Q: What does DFT-PBEsol give for rhombohedral AgCl6Mo [No. 148]?
A: The single-crystal elastic constant C13 is 16.56 GPa, the single-crystal elastic constant C33 is 50.09 GPa, the single-crystal elastic constant C44 is 10.51 GPa, the largest on-site spin moment is 0.743 μB, the Poisson's ratio νH in the Hill approximation is 0.299 and the longitudinal sound velocity vl (polycrystalline) is 3.220 km s⁻¹.

Task: estimate the SCAN+rVV10 result for trigonal AlAs3Ga3P [No. 156].
Answer: directionally averaged hole effective mass (harmonic mean) 0.181 m0

Q: What does DFT (r2SCAN) give for monoclinic Ba2SnTe3 [No. 15] (remark: doubtful)?
A: The directionally averaged hole effective mass (harmonic mean) is 1.306 m0.

Task: estimate the PET-OMAD-S+D3(BJ) (machine-learned potential) result for monoclinic AlFe2GaH12K2 [No. 5] (+1.5% biaxial strain parallel to (001)).
Answer: total energy per atom referenced to zero strain 0.803 meV/atom and mean in-plane stress σ∥ (positive = tensile) 0.825 GPa

Q: What does r²SCAN+D3(BJ) give for tetragonal GaIn2STe2 [No. 99] (at p = 3 GPa)?
A: The average DOS within approximately ±0.2 eV of the Fermi level is 0.364 states/eV per atom.

Q: What does DFT (r2SCAN) give for trigonal Cu2InSn [No. 164] (P-3m1 ordering, 50% unlike pairs)?
A: The volume per atom is 18.5 Å^3/atom.

Task: estimate the DFT-PBEsol result for tetragonal MgMn4Se2Te3 [No. 119] (in the ferromagnetic phase).
Answer: largest on-site spin moment 4.289 μB

Q: What does hybrid DFT (HSE06) give for hexagonal BFe6GaIn [No. 174] (in the ferromagnetic phase) (remark: doubtful: it includes the strain energy of another functional's geometry)?
A: The formation energy per atom is 0.00 eV atom⁻¹.

Task: estimate the PET-OMat-S (machine-learned potential) result for Sr4MgZn3Ge4 [C2/c].
Answer: bulk modulus K 38 GPa

Task: estimate the evGW0@PBEsol result for orthorhombic As2BGa2P [No. 44].
Answer: calculated smallest direct gap 1.326 eV

Task: estimate the hybrid DFT (HSE06) result for Ti3Co2Au3 [P-62m] (+3.38% shear strain between [11-20] and [0001]).
Answer: calculated VBM–CBM gap 0.00 eV

Q: What does r²SCAN+D3(BJ) give for GaAs5Se6Te3 [P3m1] (+1.5% biaxial strain in the (0001) plane)?
A: The volume per atom is 24.6 Å^3/atom.

Q: What does DFT (LDA) give for trigonal Ca2F2Te [No. 164]?
A: The average electron effective mass is 0.53 m0.

Task: estimate the hybrid DFT (HSE06) result for monoclinic AsBiSb2Sc4 [No. 10] (at p = 1.5 GPa).
Answer: average DOS within approximately ±0.2 eV of the Fermi level 0.103 states/eV per atom

Task: estimate the DFT-PBEsol result for orthorhombic AlCo6Mg5 [No. 71].
Answer: volume per atom 13.2 Å^3/atom

Task: estimate the PBEsol+U result for tetragonal BaCrLi2O4 [No. 121] (spin spiral with a rotation angle of 90°).
Answer: largest on-site spin moment 1.537 μB and energy relative to the ferromagnetically initialized state -0.014 meV per Cr atom

Task: estimate the DFT (r2SCAN) result for tetragonal AlMoTi2 [No. 123].
Answer: bulk modulus K 145 GPa

Q: What does DFT-PBEsol give for trigonal Ca2CdIn6 [No. 164]?
A: The calculated VBM–CBM gap is 0.00 eV.

Q: What does optB88-vdW give for BeAg2F4 [I-42m]?
A: The average electron effective mass is 0.57 m0.

Task: estimate the DFT (LDA) result for tetragonal Fe2MnNi4Pt [No. 123].
Answer: magnetic moment per atom 1.16 Bohr magnetons per atom

Q: What does DFT (r2SCAN) give for trigonal BiO6Ru2 [No. 162] ((0001)-plane biaxial strain: +3%, cell clamped out of plane) (remark: doubtful: the average over energy may be far from the value at the Fermi level itself, and can even change the other way)?
A: The average DOS within approximately ±0.2 eV of the Fermi level is 0.783 states/eV per atom.

Q: What does DFT-PBEsol give for orthorhombic Co2Mn2TiZr [No. 44]?
A: The volume per atom is 12.8 Å^3/atom.

Task: estimate the DFT-PBEsol result for orthorhombic Co3Cu3Sn2 [No. 47] ([010] axis strained uniaxially by +2%).
Answer: volume per atom 12.9 Å^3/atom

Q: What does mTASK give for cubic Ga2NY6 [No. 225]?
A: The average DOS within approximately ±0.2 eV of the Fermi level is 0.737 states/eV per atom.